Computed values

CdBeSe2 (space group Cm) was studied in mBEEF, where its electron effective mass equals 0.19 m0.